DFT results

Sc₄AgCu₂Ga in R3̄m, (101̄0) face, 4.0 Å thick film
functional: vdW-DF2
remark: doubtful: it includes the strain energy of another functional's geometry
surface energy: 1.27 J/m2

CaPdPtGe₂ in I4̄m2, (100) face, 6.4 Å thick film
functional: DFT-HSE06
remark: doubtful: it includes the strain energy of another functional's geometry
surface energy: 0.95 J/m2

ordered K₀.₅Na₀.₅CuTe in P3̄m1, (112̄0) face, 6.6 Å thick film
functional: SCAN+rVV10
remark: doubtful: it includes the strain energy of another functional's geometry
surface energy: 0.51 J/m2

HfZrRuRh in F4̄3m, (110) face, 9.1 Å thick film
functional: HISS+SOC
remark: doubtful: it includes the strain energy of another functional's geometry
surface energy: 1.82 J/m2

SnSeTe in C2/m, (110) surface, 3.8 Å film
functional: DFT-PBEsol
surface energy: 0.15 J/m2

Ni₆Zn₂Ge in P6̄2m, (101̄0) face, 5.9 Å thick film
functional: DFT-HSE06
remark: doubtful: it includes the strain energy of another functional's geometry
surface energy: 1.77 J/m2

HfZrAg in I4mm, (110) surface, 11.3 Å film
functional: DFT (LDA)
remark: doubtful: it includes the strain energy of another functional's geometry
surface energy: 2.02 J/m2

Ti₂NbGe₂ in P4/mbm, (100) face, 6.8 Å thick film
functional: SevenNet-0 (machine-learned potential)
surface energy: 2.05 J/m2

MgNi₂Sb in Fm3̄m, (110) face, 10.8 Å thick film
functional: DFT-r2SCAN
surface energy: 0.84 J/m2

Mg₇In₂Ga₂ in C2/m, (100) face, 10.3 Å thick film
functional: DFT-r2SCAN
remark: doubtful: it includes the strain energy of another functional's geometry
surface energy: 0.76 J/m2

NbV₄Pt₅ in P4/mmm, (101) face, 10.7 Å thick film
functional: DFT-PBEsol
surface energy: 2.89 J/m2

Pd3In in P63/mmc, (0001) surface, 6.8 Å film
functional: DFT (LDA)
remark: doubtful: it includes the strain energy of another functional's geometry
surface energy: 1.68 J/m2

BaAg2GaGe in P4/nmm, (100) surface, 4.5 Å film
functional: DFT (LDA)
surface energy: 1.04 J/m2

PbCuF4 in C2/m, (100) surface, 11.7 Å film
functional: DFT-PBEsol
surface energy: 0.25 J/m2

Pb₂AuI₇ in P1̄, (100) face, 17.3 Å thick film
functional: PET-OMAD-S (machine-learned potential)
surface energy: 0.11 J/m2

Cs₄TlCl₅ in I4, (110) face, 7.6 Å thick film
functional: N12
remark: doubtful: it includes the strain energy of another functional's geometry
surface energy: 0.11 J/m2

Ni₃AgAl₄ in P4/mmm, (110) face, 10.2 Å thick film
functional: DFT-r2SCAN
surface energy: 1.54 J/m2

Ir8Cu in I4/mmm, (110) surface, 22.9 Å film
functional: DFT-r2SCAN
surface energy: 3.06 J/m2

Sn₂Si₅C in Cm, (010) face, 9.6 Å thick film
functional: DFT-HSE06
remark: doubtful: it includes the strain energy of another functional's geometry
surface energy: 1.23 J/m2

Ag₃Al in C2/c, (001) face, 7.0 Å thick film
functional: DFT-HSE06
remark: doubtful: it includes the strain energy of another functional's geometry
surface energy: 0.83 J/m2

BaPt2Zn4 in P42/mnm, (100) surface, 11.8 Å film
functional: DFT-r2SCAN
surface energy: 1.15 J/m2

aluminum diboride in P6/mmm, (112̄0) face, 4.5 Å thick film
functional: DFT-PBEsol
surface energy: 2.48 J/m2

Ti₃Pd₄ in I4/mmm, (101) face, 9.6 Å thick film
functional: DFT-PBEsol
surface energy: 2.13 J/m2

MgAuP in P3m1, (112̄0) face, 10.3 Å thick film
functional: MACE-MPA-0 (machine-learned potential)
surface energy: 0.57 J/m2

FrK₂H₃ in P3̄m1, (112̄0) face, 8.3 Å thick film
functional: DFT-PBEsol
surface energy: 0.24 J/m2

Hf₅CN₄ in C2/m, (110) face, 6.0 Å thick film
functional: DFT-r2SCAN
surface energy: 2.84 J/m2

MnFe₄Ni₅ in P4/m, (110) face, 11.7 Å thick film
functional: DFT-r2SCAN
surface energy: 2.62 J/m2

Y4RhNi in C2/c, (010) surface, 13.1 Å film
functional: DFT-HSE06
remark: doubtful: it includes the strain energy of another functional's geometry
surface energy: 0.84 J/m2

Sc3SiSe in P21/m, (001) surface, 15.1 Å film
functional: optB86b-vdW
remark: doubtful: it includes the strain energy of another functional's geometry
surface energy: 1.04 J/m2

MgRuRhSi in F4̄3m, (110) face, 6.3 Å thick film
functional: SevenNet-l3i5 (machine-learned potential)
surface energy: 1.52 J/m2

Ta₅W₄Cu in P4/mmm, (101) face, 12.6 Å thick film
functional: SG4
remark: doubtful: it includes the strain energy of another functional's geometry
surface energy: 3.61 J/m2

MoCS in Cmc2₁, (010) face, 20.2 Å thick film
functional: DFT (LDA)
remark: doubtful: it includes the strain energy of another functional's geometry
surface energy: 1.23 J/m2